Simulation summary

crystal  case  functional  remark  Bader charge of the attacked Si [e]  Bader charge of the leaving O [e]  Bader charge of the molecule's N [e]  Bader charge of the transferred H [e]
glassy HfSiO4  reaction Si-O + NH3 → Si-NH2 + H-O of one molecule with one Si-O bond, at one 1.59 Å bond picked for a low product, with the attacked Si bonded to 4 O, and the leaving O to 1 Si and 1 Hf at an angle of 103° to the bond, in the product  r2SCAN+rVV10  a learned potential made the glass; other bonds change too  3.21  -1.30  -1.63  0.63